Computed values

At the vdW-DF2 level, a neutral P vacancy defect (site 1 of 3) in AsGa7P3Sb3 (P1, no. 1) (periodic cell with 42 atoms) shows a computed energy separation between the highest filled and lowest empty states of 0.000 eV.
According to DFT-PBEsol, a neutral Sb self-interstitial in Ba4BrSbSe2 (I4/mmm, no. 139) (periodic cell with 32 atoms) has a computed energy separation between the highest filled and lowest empty states of 0.000 eV and a computed maximum bandgap in the neighbourhood of the Fermi energy of 0.367 eV.
According to DFT-HSE06, a substitutional Zr impurity at the La site in FeLa2LiO6 (R-3, no. 148) (site fraction 1/8) (remark: not the ground state) has a computed energy separation between the highest filled and lowest empty states of 2.042 eV, a total magnetic moment per cell of 11 μB and a largest single-site spin moment (m_max) of 2.804 μB.
According to DD-RSH-CAM, a substitutional Ru impurity at the Si site in C2N4Si (Pn-3m, no. 224) (site fraction 1/8) has a computed energy separation between the highest filled and lowest empty states of 4.761 eV.
At the DFT-PBEsol level, a substitutional Fe impurity at the Ga site in chalcopyrite silver gallium sulfide (site fraction 1/8) shows a computed energy separation between the highest filled and lowest empty states of 0.175 eV.
At the optPBE-vdW level, a substitutional Cu impurity at the Ag site in AgInMg2Se4 (Cm, no. 8) (site fraction 1/4) shows a computed energy separation between the highest filled and lowest empty states of 0.054 eV.
According to DFT-PBEsol, neutral H at an interstitial site in wurtzite-stannite Cu2GeMnS4 (periodic cell with 32 atoms) has a computed energy separation between the highest filled and lowest empty states of 0.063 eV.
According to DFT-HSE06, a substitutional Mn impurity at the Sc site in AgF6Rb2Sc (R-3, no. 148) (site fraction 1/4) has a computed energy separation between the highest filled and lowest empty states of 2.914 eV, a total magnetic moment per cell of 4 μB and a largest single-site spin moment (m_max) of 3.481 μB.
At the DFT-HSE06 level, a substitutional Cl impurity at the Se site (site 3 of 3) in Cd2Hg3Se3Te2 (Cm, no. 8) (site fraction 1/9) shows a computed energy separation between the highest filled and lowest empty states of 0.000 eV.
At the revPBE0 level, a substitutional Cd impurity at the In site (site 2 of 2) in B5In2N7 (Cm, no. 8) (16.7% Cd doping) shows a computed energy separation between the highest filled and lowest empty states of 0.000 eV.
According to DD-RSH-CAM, a substitutional W impurity at the vanadium site in calcium orthovanadate (C2/m, no. 12) (site fraction 1/8) has a computed energy separation between the highest filled and lowest empty states of 5.030 eV, a total magnetic moment per cell of 1 μB and a largest single-site spin moment (m_max) of 0.808 μB.
At the HISS level, a substitutional H impurity at the O site (site 4 of 4) in FFeNaO4S (P-1, no. 2) (site fraction 1/16) shows a computed energy separation between the highest filled and lowest empty states of 3.257 eV, a total magnetic moment per cell of 1 μB and a largest single-site spin moment (m_max) of 3.560 μB.
At the DFT (LDA) level, In substituting for Sn in Pb3SnSe2Te2 (P4mm) (1 in 4) shows a computed energy separation between the highest filled and lowest empty states of 0.000 eV.
According to DFT-HSE06, a neutral Sn vacancy defect (site 3 of 3) in Ge12SiSn3 (P3m1, no. 156) (periodic cell with 48 atoms) has a computed energy separation between the highest filled and lowest empty states of 0.000 eV.
According to optB88-vdW, a substitutional Lu impurity at the Y site (site 2 of 2) in Al2N7Sc2Y3 (R-3m, no. 166) (site fraction 1/9) has a computed energy separation between the highest filled and lowest empty states of 0.194 eV.
According to HISS, a substitutional Se impurity at the S site (6-fold site) in Bi3S2Te (P-3m1, no. 164) (site fraction 1/12) has a computed energy separation between the highest filled and lowest empty states of 0.031 eV.
At the DFT-HSE06 level, Ca3GeN3 (R-3, no. 148) shows a computed energy separation between the highest filled and lowest empty states of 1.251 eV.
According to DFT-r2SCAN, a substitutional In impurity at the Hg site in Ag2HgS4Si (I-42m, no. 121) (site fraction 1/4) has a computed energy separation between the highest filled and lowest empty states of 0.000 eV.
According to DFT (LDA), a neutral B vacancy defect in barium bismuth oxyborate (P-1, no. 2) (periodic cell with 28 atoms) has a computed energy separation between the highest filled and lowest empty states of 0.678 eV.
According to DFT-PBEsol, a substitutional Li impurity at the In site in chalcopyrite copper indium telluride (site fraction 1/8) has a computed energy separation between the highest filled and lowest empty states of 0.000 eV and a computed maximum bandgap in the neighbourhood of the Fermi energy of 0.248 eV. Experimentally, undoped CuInTe2 (chalcopyrite, I-42d) has a band gap of 0.95 eV (298 K).
According to r2SCAN+D3(BJ)-ATM+SOC, As3GaIn2 (R3, no. 146) has a computed energy separation between the highest filled and lowest empty states of 0.034 eV.
According to mBEEF, a neutral Ge vacancy defect (site 4 of 6) in CGe11 (C2, no. 5) (periodic cell with 24 atoms) has a computed energy separation between the highest filled and lowest empty states of 0.000 eV.
According to DD-r2SCANH, a substitutional Ti impurity at the Bi site (6-fold site) in Bi2ClISe2 (P3m1, no. 156) (site fraction 1/8) has a computed energy separation between the highest filled and lowest empty states of 1.676 eV, a total magnetic moment per cell of 1 μB and a largest single-site spin moment (m_max) of 0.900 μB.
According to DFT-HSE06, a neutral Br vacancy defect (site 3 of 3) in Br9Cs5Nb2S4 (Immm, no. 71) (periodic cell with 40 atoms) has a computed energy separation between the highest filled and lowest empty states of 1.703 eV, a total magnetic moment per cell of 1 μB and a largest single-site spin moment (m_max) of 0.775 μB.
According to rev-vdW-DF2, a neutral Bi self-interstitial in BiSb5Se6Te3 (P1, no. 1) (periodic cell with 30 atoms) has a computed energy separation between the highest filled and lowest empty states of 0.000 eV.
According to DFT (LDA), a neutral B-on-S antisite defect (site 3 of 6) in Ag9BS6 (P1, no. 1) (periodic cell with 32 atoms) has a computed energy separation between the highest filled and lowest empty states of 0.000 eV.
At the HSE06+D3(BJ) level, a substitutional Be impurity at the Sn site in 2H-tin disulfide (site fraction 1/9) shows a computed energy separation between the highest filled and lowest empty states of 0.000 eV, a total magnetic moment per cell of 2 μB and a largest single-site spin moment (m_max) of 0.207 μB.
At the BEEF-vdW level, a substitutional Sb impurity at the Ge site (next to 6 Se) in GeSSe3Sn (P3m1, no. 156) (site fraction 1/6) shows a computed energy separation between the highest filled and lowest empty states of 0.000 eV.
According to r2SCAN+rVV10, Ge substituting for Ga in In3GaAs4 (P3m1) (1 in 4) (remark: doubtful: the moment doesn't fit the electron count, so bands are partly filled on this k-mesh) has a computed energy separation between the highest filled and lowest empty states of 0.000 eV.
According to DFT-HSE06, a substitutional Co impurity at the Rh site in BiMg2O6Rh (R3, no. 146) (site fraction 1/4) has a computed energy separation between the highest filled and lowest empty states of 1.215 eV.
According to DFT-PBEsol, a neutral In vacancy (site 2 of 3) in In3Ga2Al2Sb7 (Cm) (42-atom cell) (remark: doubtful: the moment doesn't fit the electron count, so bands are partly filled on this k-mesh) has a computed energy separation between the highest filled and lowest empty states of 0.000 eV.
According to DFT-HSE06, carbon (R-3m, no. 166) has a computed energy separation between the highest filled and lowest empty states of 0.000 eV.